Relaxed structures from a DFT study of interstitial O near the interface of SiO2 on the polar faces of 4H-SiC (model 3)

They can include metastable forms and reference structures, such as a clean host or a free molecule. Learned potentials proposed many of the starting structures, and made any amorphous part.

A periodic cell (C91H8O63Si119, charge -1, net moment 1 μB), relaxed in HSE06:
281
Lattice="11.0972 0 0 -0.4268 11.089 0 -0.2774 0.1456 26.3739" pbc="T T T"
C 4.108 4.489 0.606
C 3.265 7.48 0.587
C 8.024 0.785 0.68
C 5.02 1.522 0.708
C 10.12 3.01 0.738
C 7.125 3.762 0.682
C 5.5 9.642 0.686
C 0.03 0.051 0.757
C 1.947 2.178 0.754
C 1.144 5.217 0.751
C 9.287 5.965 0.798
C 6.303 6.706 0.767
C 0.325 8.17 0.798
C 8.504 8.975 0.821
C 2.404 10.409 0.838
Si 3.704 2.747 1.244
Si 9.763 1.261 1.285
Si 6.729 2.024 1.316
Si 0.718 3.494 1.346
Si 8.838 4.24 1.328
Si 5.836 4.977 1.307
Si 2.857 5.736 1.268
Si 5.001 7.937 1.305
Si 4.179 10.881 1.29
Si -0.114 6.453 1.374
Si 8.019 7.201 1.355
Si 2.022 8.654 1.376
Si 10.221 9.443 1.415
Si 7.168 10.179 1.373
Si 1.617 0.54 1.629
C 9.722 1.272 3.205
C 6.719 2.018 3.202
C 3.714 2.757 3.168
C 0.739 3.495 3.235
C 8.846 4.233 3.219
C 5.849 4.976 3.195
C 2.877 5.727 3.178
C 8.008 7.213 3.236
C 5 7.938 3.2
C 7.159 10.159 3.243
C 4.161 10.884 3.201
C -0.106 6.456 3.254
C 2.033 8.663 3.261
C 10.169 9.423 3.288
C 1.607 0.54 3.417
Si 8.431 2.505 3.841
Si 5.429 3.252 3.823
Si 2.451 3.998 3.831
Si 7.567 5.471 3.84
Si 4.575 6.212 3.833
Si 6.294 0.294 3.851
Si 3.337 1.045 3.89
Si 0.303 1.79 3.912
Si 10.557 4.732 3.864
Si 1.603 6.941 3.873
Si 9.718 7.693 3.883
Si 6.714 8.429 3.852
Si 3.735 9.165 3.864
Si 0.761 9.882 3.949
Si 8.871 10.649 3.878
C 6.295 0.291 5.74
C 8.43 2.508 5.735
C 5.436 3.252 5.719
C 2.457 3.997 5.73
C 7.571 5.472 5.731
C 4.581 6.214 5.726
C 6.715 8.426 5.741
C 3.323 1.042 5.772
C 0.314 1.784 5.786
C 10.566 4.736 5.752
C 1.606 6.948 5.76
C 9.713 7.692 5.768
C 3.734 9.171 5.755
C 0.755 9.897 5.817
C 8.862 10.644 5.765
Si 1.605 0.549 6.409
Si 9.706 1.281 6.386
Si 6.717 2.018 6.354
Si 3.736 2.77 6.372
Si 0.752 3.51 6.387
Si 8.857 4.24 6.358
Si 5.859 4.981 6.35
Si 2.882 5.718 6.375
Si -0.101 6.462 6.388
Si 8.001 7.197 6.368
Si 5.009 7.934 6.373
Si 2.035 8.666 6.411
Si 10.137 9.412 6.415
Si 7.15 10.146 6.376
Si 4.166 10.891 6.387
C 6.716 2.014 8.233
C 3.729 2.768 8.247
C 8.866 4.245 8.232
C 5.857 4.982 8.23
C 8.008 7.2 8.245
C 1.6 0.551 8.296
C 9.711 1.277 8.255
C 0.757 3.51 8.269
C 2.88 5.721 8.258
C -0.095 6.473 8.27
C 5.006 7.933 8.255
C 2.031 8.673 8.292
C 10.139 9.418 8.299
C 7.151 10.14 8.259
C 4.158 10.89 8.263
Si 7.15 3.75 8.835
Si 10.983 0.057 8.935
Si 8.007 0.781 8.871
Si 4.997 1.533 8.879
Si 2.036 2.28 8.923
Si 10.141 2.999 8.875
Si 4.147 4.484 8.889
Si 1.176 5.238 8.909
Si 9.294 5.976 8.878
Si 6.303 6.709 8.866
Si 3.303 7.436 8.918
Si 0.325 8.194 8.944
Si 8.437 8.912 8.921
Si 5.438 9.658 8.891
Si 2.453 10.4 8.92
C 8.007 0.772 10.741
C 10.142 2.991 10.744
C 7.155 3.752 10.69
C 6.311 6.713 10.736
C 10.975 0.066 10.837
C 4.987 1.534 10.758
C 2.039 2.286 10.821
C 4.138 4.484 10.774
C 1.173 5.244 10.794
C 9.312 5.982 10.754
C 3.297 7.433 10.813
C 8.446 8.902 10.824
C 5.434 9.655 10.772
C 2.45 10.404 10.806
C 0.331 8.21 10.852
Si 6.717 2.02 11.286
Si 8.875 4.244 11.304
Si 5.866 4.982 11.299
Si 1.599 0.558 11.442
Si 0.732 3.518 11.405
Si 8.017 7.155 11.43
Si 5.018 7.919 11.385
Si 7.15 10.141 11.388
Si 4.158 10.896 11.41
Si 9.674 1.3 11.454
Si 3.75 2.776 11.485
Si 2.868 5.705 11.466
Si -0.09 6.477 11.454
Si 2.047 8.691 11.484
Si 10.14 9.437 11.507
C 6.712 1.999 13.091
C 8.9 4.257 13.116
C 5.849 4.989 13.107
C 1.596 0.581 13.305
C 0.703 3.536 13.256
C 8.021 7.106 13.347
C 5.027 7.886 13.251
C 7.139 10.118 13.255
C 4.173 10.896 13.3
C 9.631 1.321 13.394
C 2.866 5.692 13.396
C -0.067 6.492 13.358
C 2.08 8.713 13.403
C 10.143 9.459 13.447
C 3.78 2.786 13.458
Si 6.317 0.337 13.774
Si 4.625 6.142 13.848
Si 6.74 8.356 13.828
Si 0.282 1.83 13.898
Si 8.281 2.663 13.858
Si 5.636 3.304 13.882
Si 10.512 4.763 13.884
Si 7.531 5.263 13.864
Si 3.317 1.034 13.956
Si 2.365 3.95 14.045
Si 1.645 6.989 14.019
Si 9.712 7.684 13.994
Si 3.848 9.16 13.958
Si 0.798 9.976 14.033
Si 8.783 10.67 13.996
C 7.154 3.739 15.088
O 6.454 0.554 15.387
O 6.711 8.252 15.449
O 0.322 1.944 15.476
O 10.152 4.903 15.487
O 4.854 5.938 15.455
H 9.695 7.67 15.473
O 3.255 0.873 15.581
O 1.992 3.813 15.62
O 4.233 9.124 15.582
O 8.456 10.657 15.625
O 1.749 7.16 15.654
O 0.994 10.114 15.669
H 7.161 3.739 16.172
Si 7.114 11.085 16.445
Si 5.555 8.729 16.476
Si 1.829 11.176 16.612
Si 1.186 2.678 16.756
Si 10.481 4.842 17.075
Si 4.715 6.033 17.054
Si 1.843 6.704 17.207
O 6.301 9.934 17.264
O 1.342 1.119 17.422
O -0.179 3.362 17.445
O 7.918 1.174 17.459
O 0.593 5.795 17.498
O 3.193 5.896 17.485
O 5.244 7.512 17.485
O 2.421 3.109 17.819
O 5.521 4.852 17.783
O 2.731 10.482 17.768
O 9.315 5.53 17.999
O 1.803 7.822 18.383
Si 7.624 1.665 18.942
O 7.09 3.185 18.967
Si 5.77 4.096 19.183
Si 9.632 6.284 19.413
O 10.521 7.654 19.427
Si 2.595 10.528 19.376
O 6.535 0.706 19.682
O 4.568 3.16 19.688
Si 0.929 8.208 19.694
O 9.007 1.574 19.778
O 1.19 9.811 19.827
O 3.852 9.618 19.894
O 3.098 0.927 20.031
O 8.197 6.729 19.996
O 6.044 5.218 20.312
O 10.388 5.187 20.356
O 5.881 7.863 20.5
Si 3.865 2.165 20.744
Si 6.799 6.565 20.761
Si 4.787 8.939 21.013
O 1.383 7.606 21.148
Si 6.283 0.601 21.288
Si 9.061 1.671 21.377
O 5.012 1.501 21.69
O 2.936 3.037 21.742
O 5.612 10.15 21.725
O 9.451 3.159 21.814
Si 10.364 4.485 21.8
O 10.119 0.635 22.014
O 7.607 1.238 21.976
O 3.826 8.144 22.035
O 2.829 5.698 22.091
O 7.131 6.389 22.346
Si 2.491 7.274 22.274
O 0.714 4.159 22.41
Si 2.314 4.249 22.594
O 9.643 5.51 22.805
O 8.759 9.619 23.281
Si 8.254 5.983 23.418
Si 9.499 11.049 23.455
O 2.04 7.589 23.844
O -0.131 11.033 24.13
O 2.706 4.184 24.189
O 8.667 7.261 24.302
Si 8.07 8.724 24.436
O 9.02 0.808 24.48
O 7.729 4.923 24.494
O 6.464 8.623 24.546
O 5.263 4.098 24.627
O 7.155 2.43 24.679
O 3.971 9.098 24.697
O 5.951 11.104 24.688
O 4.083 6.389 24.773
Si 3.175 7.718 25.044
Si 3.904 4.806 25.105
Si 7.587 0.988 25.202
Si 6.748 3.873 25.201
Si 5.388 9.67 25.206
Si 0.816 0.396 25.577
O 1.356 1.966 25.729
O 8.554 9.401 25.813
O 1.739 10.557 25.806
H 4.75 1.651 25.984
H 9.878 3.177 26.015
H 0.812 5.353 26.027
H 6.045 6.853 26.047
H 9.037 6.13 26.083
H 0.045 8.327 26.076

A periodic cell (C91H8O63Si119, charge -2), relaxed in HSE06:
281
Lattice="11.0972 0 0 -0.4268 11.089 0 -0.2774 0.1456 26.3739" pbc="T T T"
C 4.101 4.502 0.607
C 3.262 7.491 0.589
C 0.019 0.068 0.742
C 8.021 0.803 0.665
C 5.013 1.535 0.704
C 10.115 3.025 0.736
C 7.115 3.772 0.693
C 5.494 9.657 0.681
C 1.94 2.193 0.751
C 1.139 5.23 0.751
C 9.283 5.978 0.796
C 6.297 6.718 0.764
C 0.318 8.18 0.792
C 8.499 8.991 0.802
C 2.388 10.422 0.817
Si 3.698 2.761 1.237
Si 9.755 1.274 1.273
Si 6.724 2.034 1.308
Si 0.712 3.507 1.343
Si 8.83 4.253 1.323
Si 5.828 4.989 1.304
Si 2.854 5.749 1.264
Si 8.015 7.216 1.341
Si 4.997 7.952 1.297
Si 4.17 10.891 1.273
Si -0.119 6.464 1.369
Si 2.017 8.666 1.365
Si 10.213 9.457 1.398
Si 7.162 10.195 1.356
Si 1.607 0.551 1.612
C 9.719 1.282 3.2
C 6.717 2.025 3.2
C 3.711 2.766 3.166
C 0.736 3.504 3.234
C 8.844 4.242 3.218
C 5.846 4.986 3.196
C 2.874 5.736 3.179
C 8.006 7.223 3.229
C 4.999 7.947 3.197
C 7.157 10.168 3.234
C 4.155 10.892 3.192
C -0.108 6.465 3.253
C 2.029 8.673 3.255
C 10.167 9.432 3.279
C 1.602 0.548 3.405
Si 6.29 0.3 3.842
Si 8.429 2.513 3.836
Si 5.427 3.259 3.817
Si 2.449 4.006 3.828
Si 7.565 5.481 3.835
Si 4.573 6.221 3.83
Si 6.713 8.438 3.844
Si 3.333 1.051 3.881
Si 0.301 1.797 3.905
Si 10.554 4.741 3.862
Si 1.601 6.95 3.868
Si 9.716 7.703 3.877
Si 3.732 9.173 3.856
Si 0.757 9.891 3.941
Si 8.87 10.657 3.87
C 6.295 0.293 5.735
C 8.432 2.512 5.732
C 5.437 3.255 5.715
C 2.456 4.001 5.729
C 7.573 5.477 5.73
C 4.58 6.217 5.724
C 6.716 8.43 5.737
C 3.322 1.044 5.766
C 0.315 1.788 5.783
C 10.567 4.741 5.753
C 1.605 6.953 5.759
C 9.714 7.698 5.766
C 3.732 9.173 5.75
C 0.754 9.902 5.813
C 8.864 10.649 5.761
Si 6.72 2.02 6.348
Si 5.861 4.984 6.346
Si 1.605 0.553 6.405
Si 9.709 1.284 6.386
Si 3.736 2.773 6.366
Si 0.752 3.514 6.386
Si 8.859 4.243 6.358
Si 2.881 5.722 6.373
Si -0.101 6.467 6.389
Si 8.003 7.202 6.367
Si 5.009 7.936 6.368
Si 2.034 8.67 6.409
Si 10.138 9.416 6.415
Si 7.152 10.149 6.371
Si 4.166 10.893 6.38
C 6.723 2.013 8.226
C 3.732 2.768 8.242
C 8.871 4.244 8.235
C 5.862 4.981 8.226
C 8.013 7.201 8.246
C 5.008 7.93 8.25
C 1.602 0.551 8.294
C 9.716 1.276 8.258
C 0.759 3.51 8.27
C 2.879 5.722 8.257
C -0.093 6.473 8.274
C 2.031 8.672 8.293
C 10.144 9.418 8.302
C 7.158 10.138 8.254
C 4.161 10.886 8.257
Si 7.155 3.748 8.835
Si 10.988 0.055 8.943
Si 8.012 0.777 8.871
Si 5.006 1.531 8.866
Si 2.039 2.279 8.921
Si 10.146 2.998 8.883
Si 4.151 4.486 8.881
Si 1.177 5.236 8.915
Si 9.298 5.975 8.884
Si 6.308 6.709 8.864
Si 3.304 7.436 8.919
Si 8.444 8.912 8.927
Si 5.446 9.652 8.883
Si 2.455 10.399 8.919
Si 0.326 8.192 8.954
C 8.013 0.761 10.74
C 5.001 1.526 10.737
C 7.162 3.747 10.69
C 6.319 6.71 10.731
C -0.113 0.06 10.849
C 2.046 2.284 10.819
C 10.15 2.984 10.756
C 4.144 4.484 10.761
C 1.173 5.236 10.804
C 9.317 5.977 10.761
C 3.298 7.43 10.816
C 8.459 8.899 10.834
C 5.448 9.641 10.758
C 2.454 10.402 10.806
C 0.334 8.202 10.867
Si 6.727 2.013 11.284
Si 8.882 4.24 11.318
Si 5.872 4.982 11.296
Si 0.74 3.512 11.424
Si 8.023 7.152 11.441
Si 5.023 7.91 11.385
Si 7.157 10.129 11.398
Si 4.178 10.884 11.382
Si 1.607 0.558 11.452
Si 9.674 1.29 11.462
Si 3.769 2.77 11.453
Si 2.871 5.699 11.467
Si -0.09 6.466 11.48
Si 2.049 8.691 11.496
Si 10.152 9.433 11.536
C 6.724 1.986 13.085
C 8.911 4.249 13.127
C 5.853 4.99 13.1
C 5.027 7.872 13.246
C 4.202 10.874 13.247
C 1.613 0.591 13.328
C 0.72 3.52 13.289
C 7.145 10.098 13.264
C 9.626 1.304 13.398
C 3.813 2.772 13.394
C 2.864 5.676 13.396
C -0.068 6.473 13.386
C 8.027 7.102 13.353
C 2.084 8.714 13.415
C 10.162 9.459 13.492
Si 6.33 0.324 13.782
Si 6.735 8.336 13.849
Si 3.38 1.019 13.897
Si 0.263 1.814 13.899
Si 8.28 2.661 13.874
Si 5.65 3.299 13.862
Si 10.512 4.742 13.949
Si 7.535 5.257 13.866
Si 4.621 6.131 13.858
Si 3.858 9.154 13.946
Si 2.422 3.909 14
Si 1.644 6.984 14.041
Si 9.716 7.672 14.025
Si 8.774 10.654 14.034
Si 0.828 9.993 14.083
C 7.133 3.736 15.075
O 6.45 0.54 15.385
O 3.497 0.813 15.501
O 0.19 1.943 15.506
O 10.214 4.731 15.536
O 4.79 5.903 15.461
H 9.682 7.634 15.501
O 6.668 8.178 15.46
O 2.221 3.604 15.609
O 4.231 9.143 15.559
O 8.428 10.641 15.646
O 1.769 7.183 15.655
O 1.082 10.246 15.711
H 7.144 3.755 16.155
Si 5.522 8.706 16.489
Si 7.085 11.099 16.502
Si 2.503 0.15 16.596
Si 1.189 2.702 16.553
Si 4.594 6.003 17.068
Si 10.3 4.658 17.23
Si 1.704 6.667 17.217
O 1.845 1.441 17.31
O 6.294 9.895 17.25
O 9.17 3.393 17.409
O 3.055 5.801 17.447
O 0.35 5.919 17.367
O 7.897 1.188 17.458
O 5.104 7.499 17.472
O 0.446 3.58 17.624
O 5.433 4.843 17.784
O 2.836 10.52 17.806
O 9.278 5.682 18.123
Si 8.349 2.432 18.366
O 1.782 7.789 18.392
O 7.107 3.254 19.007
Si 5.775 4.114 19.196
Si 2.676 10.562 19.429
Si 9.647 6.402 19.503
O 10.526 7.776 19.517
O 6.051 0.566 19.592
O 9.2 1.788 19.603
O 4.521 3.235 19.696
Si 0.955 8.284 19.7
O 1.204 9.888 19.753
O 3.763 9.507 19.995
O 3.111 0.954 20.088
O 8.243 6.83 20.178
O 6.047 5.29 20.278
O 10.437 5.287 20.422
O 5.902 7.92 20.567
Si 3.934 2.181 20.788
Si 6.792 6.607 20.813
Si 6.188 0.606 21.123
Si 4.796 8.976 21.111
Si 9.026 1.724 21.194
O 1.43 7.719 21.165
O 7.602 1.218 21.728
O 2.92 3.059 21.735
O 5.041 1.6 21.804
O 9.388 3.199 21.761
Si 10.335 4.494 21.817
O 10.086 0.703 21.919
O 5.526 10.204 21.857
O 2.751 5.709 22.1
O 3.883 8.092 22.133
Si 2.498 7.298 22.29
O 7.062 6.353 22.409
O 0.672 4.123 22.454
Si 2.277 4.243 22.591
O 9.615 5.489 22.861
O 8.773 9.668 23.254
Si 8.231 6.002 23.442
Si 9.473 11.13 23.36
O 2.021 7.602 23.868
O -0.163 11.125 24.083
O 2.688 4.199 24.196
O 8.669 7.307 24.281
O 8.991 0.839 24.43
Si 8.083 8.776 24.404
O 6.476 8.673 24.544
O 5.252 4.112 24.638
O 7.716 4.993 24.58
O 7.164 2.474 24.675
O 3.96 9.118 24.718
O 5.918 11.152 24.708
O 4.08 6.404 24.784
Si 3.169 7.732 25.039
Si 3.889 4.819 25.095
Si 7.577 1.02 25.173
Si 6.737 3.902 25.21
Si 5.382 9.702 25.187
Si 0.79 0.426 25.542
O 1.345 1.99 25.729
O 8.568 9.427 25.802
O 1.708 10.576 25.787
H 4.746 1.667 25.98
H 9.872 3.195 26.013
H 0.809 5.365 26.027
H 6.039 6.865 26.044
H 9.035 6.142 26.081
H 0.04 8.332 26.07

A periodic cell (C91H8O63Si119, charge +1, net moment 1 μB), relaxed in HSE06:
281
Lattice="11.0972 0 0 -0.4268 11.089 0 -0.2774 0.1456 26.3739" pbc="T T T"
C 4.132 4.51 0.607
C 3.279 7.51 0.587
C 8.038 0.795 0.68
C 5.046 1.542 0.702
C 1.989 2.154 0.722
C 10.14 3.012 0.739
C 7.148 3.775 0.683
C 1.17 5.213 0.748
C 5.516 9.657 0.685
C 0.031 0.056 0.756
C 9.305 5.975 0.795
C 6.318 6.72 0.765
C 0.337 8.181 0.788
C 8.512 8.983 0.812
C 2.429 10.464 0.802
Si 3.743 2.774 1.249
Si 9.756 1.273 1.299
Si 6.753 2.043 1.32
Si 8.853 4.255 1.336
Si 5.861 4.994 1.312
Si 2.877 5.752 1.277
Si 5.021 7.953 1.31
Si 4.222 10.904 1.296
Si 0.712 3.509 1.371
Si -0.103 6.456 1.379
Si 8.032 7.211 1.356
Si 2.02 8.653 1.386
Si 10.216 9.439 1.422
Si 7.183 10.19 1.377
Si 1.58 0.54 1.657
C 9.735 1.283 3.209
C 6.736 2.032 3.203
C 3.727 2.771 3.164
C 0.757 3.499 3.238
C 8.864 4.244 3.222
C 5.866 4.989 3.196
C 2.892 5.742 3.179
C 8.023 7.224 3.235
C 5.016 7.952 3.2
C 7.173 10.171 3.244
C 4.175 10.901 3.197
C -0.088 6.467 3.252
C 2.046 8.688 3.254
C 10.182 9.434 3.288
C 1.616 0.552 3.425
Si 5.447 3.266 3.827
Si 2.47 4.013 3.839
Si 7.583 5.484 3.847
Si 4.594 6.226 3.838
Si 6.312 0.309 3.856
Si 3.355 1.059 3.893
Si 0.308 1.802 3.931
Si 8.444 2.519 3.852
Si 10.568 4.747 3.874
Si 1.618 6.952 3.875
Si 9.729 7.702 3.89
Si 6.731 8.442 3.858
Si 3.755 9.181 3.866
Si 8.882 10.66 3.888
Si 0.767 9.89 3.963
C 6.31 0.304 5.741
C 8.446 2.52 5.742
C 5.45 3.264 5.718
C 2.469 4.009 5.733
C 7.587 5.485 5.735
C 4.595 6.227 5.726
C 6.731 8.44 5.744
C 3.336 1.054 5.77
C 0.327 1.796 5.797
C 10.582 4.748 5.756
C 1.62 6.964 5.757
C 9.73 7.706 5.77
C 3.747 9.185 5.751
C 0.769 9.91 5.822
C 8.879 10.657 5.772
Si 1.62 0.561 6.418
Si 9.719 1.293 6.404
Si 6.732 2.031 6.359
Si 3.75 2.782 6.374
Si 0.765 3.524 6.398
Si 8.872 4.253 6.367
Si 5.874 4.994 6.352
Si 2.896 5.732 6.376
Si -0.086 6.475 6.394
Si 8.018 7.211 6.373
Si 5.023 7.948 6.372
Si 2.052 8.679 6.415
Si 10.152 9.424 6.425
Si 7.166 10.161 6.382
Si 4.182 10.905 6.388
C 6.73 2.03 8.235
C 3.741 2.779 8.246
C 8.88 4.258 8.241
C 5.87 4.997 8.229
C 8.027 7.216 8.247
C 5.019 7.949 8.25
C 1.615 0.56 8.303
C 9.725 1.29 8.276
C 0.766 3.521 8.279
C 2.888 5.735 8.256
C -0.081 6.483 8.276
C 2.047 8.683 8.292
C 10.159 9.43 8.307
C 7.171 10.157 8.264
C 4.176 10.904 8.261
Si 7.162 3.765 8.838
Si 8.015 0.8 8.886
Si 5.015 1.549 8.879
Si 2.048 2.291 8.922
Si 10.149 3.016 8.896
Si 4.155 4.499 8.877
Si 1.188 5.246 8.915
Si 9.308 5.989 8.887
Si 6.318 6.73 8.856
Si 3.318 7.448 8.918
Si 0.344 8.201 8.949
Si 8.456 8.929 8.925
Si 5.458 9.671 8.886
Si 2.476 10.407 8.917
Si 10.999 0.067 8.95
C 7.156 3.778 10.695
C 6.326 6.742 10.72
C 8.006 0.8 10.763
C 5.004 1.553 10.758
C 2.047 2.295 10.821
C 10.14 3.011 10.779
C 4.138 4.501 10.755
C 1.18 5.244 10.806
C 9.322 5.994 10.766
C 3.312 7.441 10.817
C 8.474 8.924 10.828
C 5.463 9.668 10.763
C 2.484 10.407 10.799
C -0.1 0.073 10.864
C 0.357 8.207 10.86
Si 6.722 2.06 11.315
Si 8.861 4.266 11.335
Si 5.861 5.019 11.265
Si 1.641 0.555 11.426
Si 0.74 3.521 11.419
Si 8.029 7.182 11.42
Si 5.034 7.939 11.376
Si 7.173 10.157 11.392
Si 4.198 10.907 11.395
Si 9.677 1.308 11.464
Si 3.759 2.796 11.456
Si 2.874 5.714 11.461
Si -0.08 6.476 11.466
Si 2.07 8.701 11.489
Si 10.176 9.429 11.519
C 6.673 2.083 13.13
C 5.813 5.058 13.059
C 8.842 4.324 13.156
C 5.037 7.918 13.241
C 1.713 0.555 13.287
C 0.702 3.51 13.298
C 8.024 7.162 13.334
C 7.176 10.139 13.261
C 4.25 10.907 13.275
C 9.811 1.132 13.397
C 3.768 2.816 13.426
C 2.856 5.697 13.406
C -0.055 6.457 13.379
C 2.115 8.722 13.418
C 10.223 9.389 13.467
Si 6.378 0.38 13.793
Si 0.409 1.743 13.835
Si 4.607 6.191 13.838
Si 6.74 8.391 13.828
Si 3.421 1.035 13.907
Si 5.549 3.406 13.868
Si 10.486 4.74 13.9
Si 7.46 5.393 13.854
Si 8.03 2.931 14.038
Si 2.381 3.951 14.03
Si 1.652 7.002 14.024
Si 9.736 7.648 14.005
Si 3.883 9.188 13.956
Si 8.856 10.531 14.008
Si 0.865 9.984 14.068
O 9.125 1.848 14.478
C 6.952 3.973 15.13
O 6.538 0.558 15.404
O 0.354 1.775 15.442
O 4.798 5.987 15.449
O 6.701 8.231 15.445
O 3.475 0.873 15.53
O 10.183 4.81 15.525
H 9.69 7.615 15.485
O 4.252 9.162 15.584
O 8.518 10.515 15.632
O 2.099 3.71 15.67
O 1.774 7.204 15.658
O 1.084 10.265 15.705
H 6.97 3.959 16.211
Si 7.201 11.047 16.44
Si 1.128 2.665 16.524
Si 5.566 8.741 16.48
Si 2.458 0.2 16.593
Si 10.529 4.858 17.1
Si 4.694 6.057 17.051
Si 1.859 6.762 17.212
O 6.343 9.926 17.264
O 1.844 1.504 17.378
O 8.036 1.121 17.465
O 0.055 3.413 17.475
O 0.58 5.883 17.475
O 3.168 5.881 17.488
O 5.212 7.533 17.491
O 5.492 4.868 17.775
O 2.76 10.531 17.808
O 9.351 5.442 18.053
O 1.83 7.857 18.4
Si 7.656 1.645 18.921
O 7.039 3.137 18.894
Si 5.75 4.077 19.155
Si 9.655 6.256 19.448
O 10.536 7.633 19.431
Si 2.611 10.524 19.418
O 4.498 3.159 19.614
O 6.595 0.664 19.669
Si 0.932 8.219 19.707
O 9.028 1.651 19.785
O 1.185 9.827 19.831
O 3.856 9.6 19.916
O 8.208 6.689 20.001
O 3.097 0.923 20.074
O 6.055 5.17 20.305
O 10.435 5.175 20.389
O 5.887 7.825 20.517
Si 3.887 2.169 20.748
Si 6.806 6.521 20.765
Si 4.806 8.918 21.028
O 1.394 7.625 21.159
Si 6.323 0.584 21.271
Si 9.077 1.698 21.386
O 5.074 1.528 21.648
O 5.627 10.142 21.724
O 2.981 3.049 21.757
Si 10.39 4.484 21.84
O 9.446 3.18 21.863
O 10.148 0.661 22.012
O 7.638 1.216 21.979
O 2.821 5.703 22.106
O 3.842 8.138 22.06
O 7.151 6.34 22.346
Si 2.497 7.282 22.286
O 0.736 4.119 22.441
Si 2.335 4.248 22.612
O 9.695 5.537 22.831
O 8.755 9.637 23.272
Si 8.285 5.983 23.423
Si 9.501 11.061 23.439
O 2.043 7.605 23.856
O -0.123 11.026 24.131
O 2.733 4.187 24.207
O 8.667 7.276 24.297
Si 8.069 8.737 24.426
O 9.048 0.823 24.488
O 7.785 4.922 24.512
O 6.464 8.633 24.543
O 5.297 4.133 24.627
O 7.168 2.44 24.679
O 3.967 9.13 24.708
O 5.969 11.117 24.686
O 4.099 6.412 24.778
Si 3.189 7.736 25.038
Si 3.934 4.827 25.104
Si 7.606 1 25.197
Si 6.779 3.888 25.201
Si 5.398 9.688 25.2
Si 0.776 0.399 25.578
O 1.411 1.959 25.75
O 8.56 9.414 25.806
O 1.782 10.654 25.824
H 4.78 1.671 25.978
H 9.891 3.188 26.016
H 0.834 5.345 26.025
H 6.061 6.868 26.044
H 9.051 6.138 26.08
H 0.048 8.329 26.065
